Calculated properties

orthorhombic AlCu3Ba4 (space group Pmm2, #25)
functional: r2SCAN meta-GGA
5d-projected local density of states at the Fermi level per eV per barium atom: 1.11
3d-projected local density of states at the Fermi level per eV per copper atom: 0.11
3p-projected local density of states at the Fermi level per eV per aluminum atom: 1.01

monoclinic Sc6C2AsS3 (space group C2/m, #12)
functional: r2SCAN meta-GGA
3d-projected local density of states at the Fermi level per eV per scandium atom: 0.32
2p-projected local density of states at the Fermi level per eV per carbon atom: 0.035
4s-projected local density of states at the Fermi level per eV per arsenic atom: 0.001
4p-projected local density of states at the Fermi level per eV per arsenic atom: 0.064
3p-projected local density of states at the Fermi level per eV per sulfur atom: 0.032

monoclinic Cu2Sr2Si (space group C2/c, #15)
functional: r2SCAN meta-GGA
4d-projected local density of states at the Fermi level per eV per strontium atom: 0.28
3d-projected local density of states at the Fermi level per eV per copper atom: 0.047
3p-projected local density of states at the Fermi level per eV per silicon atom: 0.16

AuSn2P (space group R3m)
functional: r2SCAN meta-GGA
5d-projected local density of states at the Fermi level per eV per gold atom: 0.073
5s-projected local density of states at the Fermi level per eV per tin atom: 0.088
5p-projected local density of states at the Fermi level per eV per tin atom: 0.32
3p-projected local density of states at the Fermi level per eV per phosphorus atom: 0.19

tetragonal Pt7MnLa2P3 (space group I-4m2, #119)
functional: r2SCAN meta-GGA
5d-projected local density of states at the Fermi level per eV per lanthanum atom: 0.37
4f-projected local density of states at the Fermi level per eV per lanthanum atom: 0.044
3d-projected local density of states at the Fermi level per eV per manganese atom: 0.069
5d-projected local density of states at the Fermi level per eV per platinum atom: 0.38
3p-projected local density of states at the Fermi level per eV per phosphorus atom: 0.28

orthorhombic GaRu4V3 (space group Pmmm, #47)
functional: r2SCAN meta-GGA
3d-projected local density of states at the Fermi level per eV per vanadium atom: 1.44
4d-projected local density of states at the Fermi level per eV per ruthenium atom: 0.49
4s-projected local density of states at the Fermi level per eV per gallium atom: 0.027
4p-projected local density of states at the Fermi level per eV per gallium atom: 0.045

Ca2AuIn8 (space group P4/mmm)
functional: r2SCAN meta-GGA
3d-projected local density of states at the Fermi level per eV per calcium atom: 0.38
5d-projected local density of states at the Fermi level per eV per gold atom: 0.099
5s-projected local density of states at the Fermi level per eV per indium atom: 0.10
5p-projected local density of states at the Fermi level per eV per indium atom: 0.33

triclinic Fe2K3Cl8 (space group P-1, #2)
functional: r2SCAN+U+rVV10
3d-projected local density of states at the Fermi level per eV per iron atom: 3.86
3p-projected local density of states at the Fermi level per eV per chlorine atom: 0.22

tetragonal ZnRu5Ta4 (space group P4/mmm, #123)
functional: r2SCAN meta-GGA
5d-projected local density of states at the Fermi level per eV per tantalum atom: 0.71
4d-projected local density of states at the Fermi level per eV per ruthenium atom: 0.57
3d-projected local density of states at the Fermi level per eV per zinc atom: 0.006

monoclinic CuPt5Mg6 (space group P2/m, #10)
functional: r2SCAN meta-GGA
5d-projected local density of states at the Fermi level per eV per platinum atom: 0.12
3d-projected local density of states at the Fermi level per eV per copper atom: 0.068

tetragonal Nb2Ba3O7 (space group I4/mmm, #139)
functional: r2SCAN meta-GGA
5d-projected local density of states at the Fermi level per eV per barium atom: 0.069
4d-projected local density of states at the Fermi level per eV per niobium atom: 1.07
2p-projected local density of states at the Fermi level per eV per oxygen atom: 0.050

orthorhombic PtZrLi (space group Cmcm, #63)
functional: r2SCAN meta-GGA
4d-projected local density of states at the Fermi level per eV per zirconium atom: 0.87
5d-projected local density of states at the Fermi level per eV per platinum atom: 0.16

hexagonal SnPdRhLa (space group P-6m2, #187)
functional: r2SCAN meta-GGA
5d-projected local density of states at the Fermi level per eV per lanthanum atom: 0.51
4f-projected local density of states at the Fermi level per eV per lanthanum atom: 0.069
4d-projected local density of states at the Fermi level per eV per rhodium atom: 0.40
4d-projected local density of states at the Fermi level per eV per palladium atom: 0.16
5s-projected local density of states at the Fermi level per eV per tin atom: 0.026
5p-projected local density of states at the Fermi level per eV per tin atom: 0.57

monoclinic RhAlCa2O6 (space group C2/m, #12)
functional: r2SCAN meta-GGA
3d-projected local density of states at the Fermi level per eV per calcium atom: 0.039
3p-projected local density of states at the Fermi level per eV per aluminum atom: 0.027
4d-projected local density of states at the Fermi level per eV per rhodium atom: 1.56
2p-projected local density of states at the Fermi level per eV per oxygen atom: 0.25

cubic Ga6Ir7Zr4 (space group Im-3m, #229)
functional: r2SCAN meta-GGA
4d-projected local density of states at the Fermi level per eV per zirconium atom: 0.83
5d-projected local density of states at the Fermi level per eV per iridium atom: 0.99
4s-projected local density of states at the Fermi level per eV per gallium atom: 0.013
4p-projected local density of states at the Fermi level per eV per gallium atom: 0.36

orthorhombic TiInCuSe2S (space group Cmcm, #63)
functional: r2SCAN meta-GGA
3d-projected local density of states at the Fermi level per eV per copper atom: 0.012
5s-projected local density of states at the Fermi level per eV per indium atom: 0.020
5p-projected local density of states at the Fermi level per eV per indium atom: 0.005
3d-projected local density of states at the Fermi level per eV per titanium atom: 0.21
4p-projected local density of states at the Fermi level per eV per selenium atom: 0.024
3p-projected local density of states at the Fermi level per eV per sulfur atom: 0.016

monoclinic IrK2Cs3O6 (space group C2/m, #12)
functional: r2SCAN meta-GGA
5d-projected local density of states at the Fermi level per eV per iridium atom: 1.99
2p-projected local density of states at the Fermi level per eV per oxygen atom: 0.61

orthorhombic PdScSi (space group Pnma, #62)
functional: r2SCAN meta-GGA
3d-projected local density of states at the Fermi level per eV per scandium atom: 0.66
4d-projected local density of states at the Fermi level per eV per palladium atom: 0.28
3p-projected local density of states at the Fermi level per eV per silicon atom: 0.44

orthorhombic In3Zn2Ca2 (space group Cmcm, #63)
functional: r2SCAN meta-GGA
3d-projected local density of states at the Fermi level per eV per calcium atom: 0.45
3d-projected local density of states at the Fermi level per eV per zinc atom: 0.009
5s-projected local density of states at the Fermi level per eV per indium atom: 0.029
5p-projected local density of states at the Fermi level per eV per indium atom: 0.60

tetragonal NiCoNb4 (space group I422, #97)
functional: r2SCAN meta-GGA
4d-projected local density of states at the Fermi level per eV per niobium atom: 1.01
3d-projected local density of states at the Fermi level per eV per cobalt atom: 0.59
3d-projected local density of states at the Fermi level per eV per nickel atom: 0.44

HfIn (space group P4/mmm)
functional: r2SCAN meta-GGA
5d-projected local density of states at the Fermi level per eV per hafnium atom: 0.81
5s-projected local density of states at the Fermi level per eV per indium atom: 0.020
5p-projected local density of states at the Fermi level per eV per indium atom: 0.16

tetragonal Al2ZnIr2MnTi2 (space group P-4m2, #115)
functional: r2SCAN meta-GGA
3d-projected local density of states at the Fermi level per eV per titanium atom: 0.37
3d-projected local density of states at the Fermi level per eV per manganese atom: 0.78
5d-projected local density of states at the Fermi level per eV per iridium atom: 0.19
3d-projected local density of states at the Fermi level per eV per zinc atom: 0.018
3p-projected local density of states at the Fermi level per eV per aluminum atom: 0.13

V2Rh3 (space group Immm)
functional: r2SCAN meta-GGA
3d-projected local density of states at the Fermi level per eV per vanadium atom: 1.35
4d-projected local density of states at the Fermi level per eV per rhodium atom: 0.51

tetragonal ZnCoTi4 (space group P4/mmm, #123)
functional: r2SCAN meta-GGA
3d-projected local density of states at the Fermi level per eV per titanium atom: 0.57
3d-projected local density of states at the Fermi level per eV per cobalt atom: 0.21
3d-projected local density of states at the Fermi level per eV per zinc atom: 0.011

Ta4C2PS (space group P-6m2)
functional: r2SCAN meta-GGA
5d-projected local density of states at the Fermi level per eV per tantalum atom: 0.49
2p-projected local density of states at the Fermi level per eV per carbon atom: 0.071
3p-projected local density of states at the Fermi level per eV per phosphorus atom: 0.12
3p-projected local density of states at the Fermi level per eV per sulfur atom: 0.13

monoclinic Al3Ag5Mg2 (space group C2/m, #12)
functional: r2SCAN meta-GGA
4d-projected local density of states at the Fermi level per eV per silver atom: 0.039
3p-projected local density of states at the Fermi level per eV per aluminum atom: 0.36

Zn2Ga2Sn (space group I4/mmm)
functional: r2SCAN meta-GGA
3d-projected local density of states at the Fermi level per eV per zinc atom: 0.013
4s-projected local density of states at the Fermi level per eV per gallium atom: 0.10
4p-projected local density of states at the Fermi level per eV per gallium atom: 0.32
5s-projected local density of states at the Fermi level per eV per tin atom: 0.089
5p-projected local density of states at the Fermi level per eV per tin atom: 0.52

hexagonal Ni2La2SbAs (space group P-6m2, #187)
functional: r2SCAN meta-GGA
4p-projected local density of states at the Fermi level per eV per arsenic atom: 0.084

hexagonal Ga3Ho5 (space group P6_3/mcm, #193)
functional: r2SCAN meta-GGA
5d-projected local density of states at the Fermi level per eV per holmium atom: 0.83
4s-projected local density of states at the Fermi level per eV per gallium atom: 0.018
4p-projected local density of states at the Fermi level per eV per gallium atom: 0.90

ReIr (space group P-6m2)
functional: r2SCAN meta-GGA
5d-projected local density of states at the Fermi level per eV per rhenium atom: 0.65
5d-projected local density of states at the Fermi level per eV per iridium atom: 0.52

Ta3W (space group P2/m)
functional: r2SCAN meta-GGA
5d-projected local density of states at the Fermi level per eV per tantalum atom: 0.90
5d-projected local density of states at the Fermi level per eV per tungsten atom: 0.57

CaLaPd (space group P21/c)
functional: r2SCAN meta-GGA
3d-projected local density of states at the Fermi level per eV per calcium atom: 0.54
5d-projected local density of states at the Fermi level per eV per lanthanum atom: 1.30
4f-projected local density of states at the Fermi level per eV per lanthanum atom: 0.10
4d-projected local density of states at the Fermi level per eV per palladium atom: 0.11